Formula	Case	Functional	Remark	Energy of solution from the gas phase (negative if energetically favourable) [eV]	Solution-energy zero-point correction ΔE_ZPE [eV]
amorphous phase of GeS2	one CO molecule, lowest-energy site in one cell, centered 3.3 Å from the nearest atom of the pristine glass, shortest contact C–S 3.17 Å	r2SCAN+rVV10	not checked against measurements; a learned potential made the glass	-0.27	0.03